Calculated properties

r²SCAN+rVV10 run on ZrO2 in non-crystalline form, reaction Zr-O + CH3OH → Zr-OCH3 + H-O of one molecule with one Zr-O bond, at one 2.18 Å bond picked for a low product, with the attacked Zr bonded to 6 O, and the leaving O to 4 Zr at angles of 100°, 103° and 106° to the bond, with the molecule beside it, before it reacts (remark: a learned potential made the glass; other bonds change too) finished: Zr–O distance (attacked atom to leaving atom) = 2.15 Å, Zr(attacked)–O(molecule) distance = 2.42 Å, interatomic distance between the reacting molecule's O and the migrating H = 1.02 Å, O···H distance (leaving atom to transferred atom) = 3.10 Å